Computed values

Q: What does DFT (r2SCAN) give for H interstitial in an amorphous In-Zn mixed oxide (In:Zn = 1:1 by moles of metal) (mean for O sites in In1Zn2 coordination) (remark: a learned potential made the glass; not checked against measurements)?
A: The ΔE relative to the O-site average, q = +1 is -0.26 eV.

Task: estimate the DFT (r2SCAN) result for hydrogen interstitial in melt-quenched amorphous InGaZnO4 (3 K/ps) (averaged over O sites coordinated by 3 Ga) (remark: a learned potential made the glass; not checked against measurements).
Answer: ΔE relative to the O-site average, q = +1 0.28 eV

Q: What does DFT (r2SCAN) give for H_i defect in amorphous In-Ga-Zn oxide, cation ratio In:Ga:Zn = 1:3:6 (mean for O sites in In1Zn3 coordination) (remark: a learned potential made the glass; not checked against measurements)?
A: The ΔE relative to the O-site average, q = +1 is -0.11 eV.

Task: estimate the DFT (r2SCAN) result for H_i defect in amorphous In-Ga-Zn oxide, cation ratio In:Ga:Zn = 3:1:1 (mean for O sites in In2Zn1 coordination) (remark: a learned potential made the glass; not checked against measurements).
Answer: ΔE relative to the O-site average, q = +1 -0.36 eV

Task: estimate the DFT (r2SCAN) result for interstitial H in amorphous In-Zn oxide (In:Zn = 1:2) (mean over O sites bonded to 2 In + 1 Zn) (remark: a learned potential made the glass; not checked against measurements).
Answer: ΔE relative to the O-site average, q = +1 -0.22 eV

Q: What does DFT (r2SCAN) give for H_i defect in amorphous In-Ga-Zn oxide, cation ratio In:Ga:Zn = 3:2:1 (mean for O sites in In2Ga1 coordination) (remark: a learned potential made the glass; not checked against measurements)?
A: The ΔE relative to the O-site average, q = +1 is -0.14 eV.

Q: What does DFT (r2SCAN) give for H_i defect in amorphous In-Ga-Zn oxide, cation ratio In:Ga:Zn = 1:1:2 (mean for O sites in In1Zn2 coordination) (remark: a learned potential made the glass; not checked against measurements)?
A: The ΔE relative to the O-site average, q = +1 is -0.39 eV.

Q: What does DFT (r2SCAN) give for H_i defect in amorphous In-Ga-Zn oxide, cation ratio In:Ga:Zn = 2:1:1 (mean for O sites in Ga2Zn1 coordination) (remark: a learned potential made the glass; not checked against measurements)?
A: The ΔE relative to the O-site average, q = +1 is 0.08 eV.